Within HSE12s, cubic CsN4RbV2 [F-43m] is found to have a cell volume per atom of 17 Å³ per atom.